InAl4BP6 (space group Cm, No. 8) by PBEsol => median energy of the optical transitions 4.535 eV
PdTe5 (space group C2/m), +2% biaxial strain in the (001) plane by rSCAN => calculated band gap 0.00 eV